Within r²SCAN, Ba$_{9}$Nb$_{10}$O$_{30}$ in P-1 is found to have a bulk elastic modulus of 188 GPa.
Within r²SCAN, CuZn$_{2}$AlSe$_{4}$ in I-42m is found to have a bulk elastic modulus of 68 GPa.
NbRh in Pmma was studied in r²SCAN, where its bulk elastic modulus equals 234 GPa.
Within r²SCAN, YPd$_{2}$Al in P6$_{3}$/mmc is found to have a bulk elastic modulus of 113 GPa.
Cu$_{8}$Al$_{15}$RhO$_{32}$ in C2/m was studied in r2SCAN+U, where its bulk elastic modulus equals 203 GPa.
NdNiO2 in P4/mmm was studied in r²SCAN, where its bulk elastic modulus equals 169 GPa.
Pd$_{6}$AuZn in C2/m was studied in r²SCAN, where its bulk elastic modulus equals 174 GPa.
Within r2SCAN+rVV10, Ag$_{2}$CdSnTeSe$_{3}$ in Cm is found to have a bulk elastic modulus of 48 GPa.